Formula	Space group	Case	Functional	Remark	Result
gas-phase dissociative ionization e⁻ + Zn(OH)(hfac) → Zn(OH)⁺ + hfac + 2 e⁻	-	hfac: hexafluoroacetylacetonato	ωB97M-V//ωB97X-D3(BJ)	not checked against measurements	thermodynamic threshold energy at 0 K 12.90 eV
electron-impact dissociative attachment of ReF3 gas forming ReF2 and F⁻	-	-	r2SCAN-D4//ωB97X-D3(BJ)	not checked against measurements	thermodynamic threshold energy at 0 K 1.61 eV
H-terminated Si(111) (one H per surface Si atom)	-	etch step (*Si)3Si• + CH3F(g) → (*Si)3SiF + CH3(g) (the dangling bond taking F from CH3F), 1.15 nm² surface cell	r2SCAN+rVV10	its k-points omit Γ, so the gap may be too wide	slab HOMO energy vs. vacuum before the reaction step -5.06 eV; pre-reaction lowest unoccupied energy level of the slab with respect to vacuum -3.96 eV; highest occupied energy level of the slab relative to vacuum after the reaction step and removal of any gaseous product -5.25 eV
[Zn(NH3)4]²⁺(aq) + NH3(aq) ⇌ [Zn(NH3)5]²⁺(aq)	-	-	r2SCAN-D4/SMD//B3LYP-D4 with 12 explicit outer waters	the same calculation in ωB97M-V/SMD missed its lab check; the method's mean absolute error on like measurements is 1.9 log units	base-10 logarithm of the binding constant K at 25 °C 1.9
freestanding (110)-oriented HfO2 thin film 8 cation layers thick, cut from the ferroelectric orthorhombic Pca2_1 phase	-	polar axis: c, adsorbate: O as peroxide, atoms added per face per cell: 3, cell area: 36 Å²	r2SCAN+rVV10	not checked against measurements	ECN of cation layer 7 from the higher-vacuum-level face 7.0; ECN of cation layer 8 from the higher-vacuum-level face 6.7
Ga on Ta's site in amorphous Ta2N	-	mean over sites	RPBE on r2SCAN geometries	not checked against measurements; a learned potential made the glass; only 1 site gave a value; sites were chosen for an easy hop of the host's atom	dopant–vacancy pair binding energy, adjacent Ta vacancy, positive if attractive 0.38 eV; energy barrier for hopping into an adjacent Ta vacancy 0.41 eV; activation energy of the vacancy hop relative to that of Ta itself (difference in barriers minus vacancy binding) -0.68 eV
reaction AlH2(SiH3)⁺(g) → AlH2⁺(g) + SiH3(g)	-	-	ωB97M-V//ωB97X-D3(BJ)	not checked against measurements	dissociation energy D_0 1.06 eV
a-SiO2 (4.1 OH/nm²)	-	reaction O-H* + HfCl4 → O-HfCl3* + HCl at a full inhibitor layer of bis(dimethylamino)dimethylsilane (bound by SiMe2(NMe2)2 + H* → SiC4H12N* + C2H7N; 2.1 per nm²), 1.45 nm² supercell	r2SCAN+rVV10	not checked against measurements; one patch of a glass that a learned potential made; the slab has a lower form	ΔEr for forming the adsorbed products from the non-interacting reactants -0.83 eV; energy of the separated products relative to the separated reactants -0.35 eV
Si-doped rutile TiO2 (1 Si replacing Ti in 8 formula units)	-	film orientation (110), coherent with SnO2 substrate, space group P1, ideal rutile basis with a ≤ b	GGA-PBEsol	not checked against measurements; for one orientation of the dopants	lattice parameter a 4.597 angstrom; unit cell parameter b 4.629 angstrom; c lattice parameter 3.211 angstrom; cell volume per formula unit 33.99 Å^3; maximum absolute deviation of the lattice angles α, β, γ from 90° 3.6 degrees
amorphous indium gallium zinc oxide with an atomic ratio of In:Ga:Zn = 3:1:2	-	In atom (with a share of the trapped electrons; neighbours O at 2.10, 2.24 and 2.34 Å; nearest metal Zn at 2.96 Å; 3.68 Å from the defect) at interstitial H (charge -1; as a hydroxyl; nearest metals Zn at 2.4 Å, Zn at 2.4 Å, In at 2.6 Å, In at 2.7 Å and In at 2.9 Å)	LAK ΔSCF on r2SCAN geometries	not checked against measurements; a learned potential made the glass; the structure isn't a minimum in HSE06; it may ionize in a larger cell; metals trap two of the electrons, and in HSE06 such forms are almost never as stable as charge +1; includes a lasting rearrangement of the glass; without the cell's charged background, about 0.2 eV higher per unit of positive charge	In 3d BE shift vs. mean In BE of the defect-free film -0.28 eV
β-Si3N4(0001) (NH2: 6.0 nm⁻², NH: 6.0 nm⁻²)	-	etch step (*N)2(*NH)SiF + HF(g) → (*N)2SiF2···*NH2 (HF adding across the Si-N back bond (to *NH); biaxially strained by +2%), 1.56 nm² surface cell	r2SCAN+rVV10	-	bond length d_Si–F in the product for the bond formed in the reaction 1.71 angstrom; bond length d_N–H in the product for the bond formed in the reaction 1.03 angstrom
H2 on an initially clean, non-crystalline InGaZnO4 surface	-	non-dissociative adsorption, θ = 0.86 nm⁻²	rev-vdW-DF2//r2SCAN+rVV10	not checked against measurements; one small patch, and a learned potential made the glass	binding energy to the surface (negative if bound) -0.15 eV
pristine Rh(111) surface	-	removal of one surface atom as Rh(g), 0.75 nm² surface cell	r2SCAN+rVV10	not checked against measurements; an upper bound; its electronic state is in doubt; r2SCAN+rVV10's magnetism here may be an artefact	ΔE_rem (minimum over sites found, any ligands supplied by the surface) 7.18 eV
Ru(0001), with a quarter layer of O in hcp hollows (2×2)	-	surface Ru atom (bonded to 9 Ru, and to O of the adsorbate; 1.2 Å below the adsorbate-free surface's top heavy atom) beside intact adsorbed acetic acid, coverage 0.99 per nm²	r2SCAN+rVV10	-	min. Ru-Ru bond distance 2.58 angstrom; longest Ru-Ru bond distance 2.72 angstrom; Ru–O(ads) bond length 2.13 angstrom
polar Pca2₁ orthorhombic Hf0.5Zr0.5O2	-	εxx = εyy = 0% referred to the polar phase's (111) plane, this phase's own lowest-energy orientation, one SQS realization, Hf16Zr16O64	r2SCAN+rVV10	-	crystal volume per cation-sublattice site 33.50 Å^3; mean of the two in-plane normal stresses (positive in tension) 0.0 GPa
Si dangling bond (two O neighbors and one Si neighbor) near the interface between SiO2 and Si0.75Ge0.25(110) pseudomorphically strained to Si	-	1.4 Å into the amorphous SiO2 from interface 1, total charge 0, reaction: Si-H → bare Si + H on a nearby anion	r2SCAN meta-GGA	one path at one site in one model; only H's modes are counted; the same calculation in HSE06 missed its lab check	zero-point energy contribution to the forward reaction barrier for hydrogen (¹H) -0.080 eV; forward-barrier shift from zero-point motion with deuterium -0.057 eV; ΔZPE‡_rev (H) -0.163 eV; ZPE(transition state) − ZPE(final state) for deuterium -0.115 eV; zero-point energy contribution to ΔE of reaction, with hydrogen 0.083 eV; ZPE(final state) − ZPE(initial state), D isotope 0.059 eV
pair of neutral Br and Ba atoms in vacuum	-	lowest-energy state found, zero impact parameter, as a function of c.m. collision energy	scalar-relativistic r2SCAN	not checked against measurements	distance of closest approach r0 at E = 1 eV 2.073 angstrom; distance of closest approach r0 at E = 3 eV 1.995 angstrom; distance of closest approach r0 at E = 10 eV 1.818 angstrom; distance of closest approach r0 at E = 30 eV 1.568 angstrom; distance of closest approach r0 at E = 100 eV 1.240 angstrom; distance of closest approach r0 at E = 300 eV 0.949 angstrom
4H-SiC	#186	Hf substituting for C, 4H polytype, C(h) site, neutral, Hf relaxed off-site into an interstitial-vacancy-like configuration, defect concentration 1×10²⁰ cm⁻³, directionally averaged	HSE06 (partly with r2SCAN force constants) + T-matrix and Boltzmann transport	the same calculation in r2SCAN missed its lab check; from a small supercell, whose images affect the defect strongly	κL reduction at 300 K 78 %; thermal resistivity increment ΔW (300 K) 7.6 m K/kW
additional aluminum atom in the amorphous Hf41Si11N48 matrix	-	optimized from starting points in the largest free-volume pockets, avg. over sites	RPBE on r2SCAN geometries	not checked against measurements; a learned potential made the glass	solution energy referenced to bulk Al 0.70 eV
Lu-substituted wurtzite Al0.83Sc0.17N (12.5% cation-site substitution)	-	fully relaxed, single Al34Sc8Lu6N48 SQS	GGA-PBEsol	-	stiffened longitudinal acoustic velocity along c 7.59 km/s
Si dangling bond (backed by three N) near the interface of SiO2 on Si3N4	-	at a depth of 6.8 Å in amorphous Si3N4 from interface 1	HSE06 hybrid DFT	one site in one model; a metastable level; the glass itself may hold the carrier; a nearby site is lower; a lower state of another sort isn't counted; this method missed its lab check	Et − Ev (+1/0), a-Si3N4 3.66 eV
subsurface O_i in WSi2(112) (tetragonal, Si termination)	-	O areal density 1.2 nm⁻², energetically preferred site between 2.15 and 4.3 Å deep	r2SCAN+rVV10 on rescaled rev-vdW-DF2 geometries	the same calculation in rev-vdW-DF2 missed its lab check on pure metals	absorption energy (O referenced to gas-phase H2O − H2, negative = exothermic) 2.87 eV; energy relative to adsorbed O 4.02 eV
Ca5Pb3	#193	DFT-r2SCAN optimised crystal structure	r2SCAN with spin–orbit coupling	-	Fermi velocity averaged over the Fermi surface 1.74 ×10⁵ m/s
LaI	#194	-	r2SCAN + Boltzmann transport with electron-phonon scattering	this method missed its lab check; the structure isn't fully relaxed; without dispersion, so weakly bound layers or chains may lie too far apart	phonon-limited electrical resistivity along a at 295 K 26.1 micro-ohm cm; electron-phonon resistivity at 295 K along [001] 137 micro-ohm cm; phonon-limited ρ (295 K, from direction-averaged σ) 35.8 micro-ohm cm; electron mean free path at 295 K, ρλ/ρph 8.88 nm
gaseous C3F6	-	name: hexafluoropropene	r2SCAN-D4//ωB97X-D3(BJ)	this method's mean absolute error is over its lab check's limit	vertical IP 10.62 eV; adiabatic electron affinity 0.42 eV
reaction [Ge(C6H4O2)(OH)2(H2O)](aq) ⇌ [Ge(C6H4O2)(OH)3]⁻(aq) + H⁺(aq)	-	ligand, in any protonation state: catecholate	ωB97M-V/SMD//B3LYP-D4 with 12 explicit outer waters	this method missed its lab check; the method's mean absolute error on like measurements is 1.6 log units	acid dissociation constant (pKa) at 25 °C 2.2; ΔG° of reaction at 25 °C 12.4 kJ/mol
reaction Ta(cyclo[CCHCHCHCH])* → Ta* + cyclo[CCHCHCHCH]* on N-terminated ε-TaN(10-11)	-	-	RPBE//rev-vdW-DF2	a much lower path may exist	Ea from the adsorbed reactant 2.61 eV
gaseous SiMe2(tBu)	-	name: (tert-butyl)dimethylsilicon	B2GP-PLYP-D3(BJ)//ωB97X-D3(BJ)	-	adiabatic electron affinity 0.90 eV
reactant complex of the gas-phase reaction Hf(CH3O)3Cp + SiH3OH → Hf(OSiH3)(CH3O)3 + CpH	-	singlet; second reactant: a molecular model of a lone silanol, in its smallest model; surface modeled: silica	ωB97X-D3(BJ)	-	entropy difference ΔS vs. free reactants (298 K, 1 bar) -206.4 J/(mol K); O–Si bond length (additional bond between the reactants) 1.92 angstrom; MBO of the extra O–Si bond between the two reactants 0.54; net charge of the first reactant fragment from Hirshfeld population analysis 0.09 e
aqueous germanium–hydrogen bond oxidation in the GeH(SiH3)F–H cluster model of SiGe with H2O2 as the oxidant	-	3 extra explicit H2O, [etchant] = 1 M, multistep oxidation pathway	B3LYP-D4/C-PCM	this method missed its lab check; ωB97M-V's barriers for Ge and SiGe are far above those from measured etch rates	Gibbs energy change at 25 °C on going from the structure at the foot of the ωB97M-V barrier to the one at its top 126.4 kJ/mol
dissociation step *CH2CN → *CH2 + *CN on the (100) facet of CoSi terminated by both Co and Si	-	-	harmonic transition-state theory on RPBE//rev-vdW-DF2	-	log10 k_fwd (s⁻¹) at 200 °C 2.9; log10 k_fwd (s⁻¹) at 300 °C 4.6; log10 k_fwd (s⁻¹) at 400 °C 5.8; log10 of the reverse rate constant in s⁻¹ at 300 °C, per site at unit coverages 6.8
substitutional Sc at the Al site 4.2 Å below the Al/Ni-terminated NiAl(110) surface	-	-	RPBE on rescaled rev-vdW-DF2 geometries	the same calculation in rev-vdW-DF2 missed its lab check on pure metals	Sc_Al defect formation energy with chemical potentials from solid Sc and solid Al 0.57 eV